Computed values

RPBE//rev-vdW-DF2 predicts that the reaction Al(acac)* → Al* + acac* on Al-terminated Ni2Al3(10-11) (acac: acetylacetonate) (remark: this method puts whole depositions too far uphill) has a ΔE_r (each adsorbed species calculated separately) of -0.42 eV.
HSE06 ΔSCF on r2SCAN+rVV10 geometries gives a surface O atom (bonded to Si, and to V of the adsorbate; 0.4 Å below the adsorbate-free surface's top heavy atom) beside the adsorbed product of the step O-VO(OiPr)2* + H2O → O-VO(OH)(OiPr)* + iPrOH (earlier: VO(OiPr)3 binds at O-H and loses OiPr as iPrOH) on OH-terminated α-cristobalite SiO2(101) bearing 4.9 single Si–OH groups per square nanometer (areal coverage of 0.61 per square nanometer) (remark: its lab check passed, but had no case like this; the product may have lower forms) an O 1s core-level binding energy (CLBE, from the surface's pre-adsorption vacuum level, aligned to one measured peak) of 537.23 eV and an O 1s core-level shift with respect to the substrate line of -0.72 eV.
r2SCAN on HSE06 geometries gives Mn_Ti in rutile (O2Ti) (charge 0, spin 3/2, about D2h symmetry, nucleus: Ti with 6 O at 1.93 to 1.99 Å, 2.93 Å from the atom with the most spin, mean of 2 alike) (remark: not checked against measurements) a ⁴⁷Ti quadrupolar coupling constant of -20.3 MHz.
HISS gives a Ge vacancy near the interface of pseudomorphic Si0.5Ge0.5 on Si(001) (2.1 Å into the Si0.5Ge0.5 from interface 1, at a site bonded to 4 Si) (remark: one site in one model; a nearby site is lower; a lower state of another sort isn't counted; the same calculation in HSE06 missed its lab check) a defect transition level (0/-1) above E_V of Si0.5Ge0.5 of 0.51 eV.
RPBE gives a single Au atom adsorbed on Rh(111) at a biaxial strain of −1.5% (remark: not checked against measurements) an E_a for hopping along the fast-diffusion direction of 0.103 eV.
r2SCAN+rVV10 gives the reaction N-H* + SnCl4 → N-SnCl3* + HCl (first ligand exchange) on β-Si3N4(0001) with 6.0 NH2 and 6.0 NH per nm² (1.50 nm² cell) (remark: this method missed its lab check on barriers) a ΔE‡ relative to the adsorbed reactants of 1.29 eV, a ΔE‡ relative to separated reactants of 0.11 eV, a reverse barrier from the adsorbed products of 0.04 eV and an overall barrier for reaction and desorption, taken as the largest uphill energy difference from any earlier to any later state of 1.36 eV.
RPBE//r2SCAN+rVV10 gives the reaction H2O(g) → OH* + H* (dissociative adsorption) at two atoms of one trimer (bare As and bare As) on clean (2×2)-reconstructed InAs(111)B surface (surface supercell of 1.92 nm²) (remark: r2SCAN+rVV10 missed its lab check on barriers) an activation energy with respect to the adsorbed reactant of 1.35 eV, an apparent activation energy (TS relative to the separated reactants) of 1.45 eV, an E_a,rev of 0.62 eV and an overall energy barrier (largest rise from any state to a later one) of 1.45 eV.
r2SCAN predicts that a Zn atom (bonded to 4 O; 3.38 Å from the defect) at an O vacancy (charge +2; the missing O was bonded to 2 In and 1 Ga; nearest metals Ga at 2.0 Å, In at 2.4 Å, In at 2.4 Å, Zn at 3.1 Å and Ga at 3.3 Å) in amorphous oxide with a metal composition of In:Ga:Zn = 2:1:2 (remark: such values missed their lab check; a learned potential made the glass) has a C_Q(⁶⁷Zn) of -22.5 MHz and an EFG asymmetry parameter η of 0.53.
LAK on r2SCAN geometries gives an O atom (bonded to 3 In at 2.03 to 2.15 Å) in amorphous In-Zn oxide (In:Zn = 5:1) (defect-free, quenched sample 3) (remark: such values missed their lab check; a learned potential made the glass) a C_Q(¹⁷O) of 4.76 MHz.
r2SCAN gives the V_As–Ga_As center in cubic AsGa (M_tot = 1 μ_B at q = -2, M_tot = 0 μ_B at q = -3, metastable state at q = -2) (remark: one charge is never the lowest (negative U); the same atoms are lower as another defect; such values missed their lab check) an emission FWHM at 0 K for hole capture in charge state -3 of 0.09 eV.
HSE06 on r2SCAN geometries gives a Ga atom (bonded to 4 O; 2.84 Å from the defect) at an O vacancy holding one H (charge -1; as H on metal; the missing O was bonded to 1 In, 1 Ga and 1 Zn; nearest metals Ga at 1.5 Å, Zn at 1.7 Å, In at 2.3 Å, Zn at 3.0 Å and Zn at 3.3 Å) in underdense amorphous InGaZnO4 of density 5.24 g/cm³ (remark: such values missed their lab check; a learned potential made the glass; it may ionize in a larger cell; metals trap two of the electrons, and in HSE06 such forms are almost never as stable as charge +1; the sign means little, as η is near 1) a ⁷¹Ga NMR quadrupolar coupling parameter C_Q of 19.5 MHz.
PBEsol on r2SCAN geometries predicts that Sb diffusion via vacancies in hexagonal B2Nb in P6/mmm, No. 191 (Nb-site substitutional–vacancy pair, vacancy also on the Nb site) (remark: not checked against measurements) has an E_b(solute–vacancy), with E_b > 0 for attraction of 0.42 eV.